Computed values

formula; space group; method; mean bond length between the Ni site and its 12 nearest neighbours [Å]
Ni4NbWAl6; C2/m, monoclinic; r²SCAN; 2.647
NiCo4Pd; P2/m; r²SCAN; 2.549
Ni2AgAu; P2/m, monoclinic; r²SCAN; 2.720
NiAg3In2; P2/m; r²SCAN; 2.879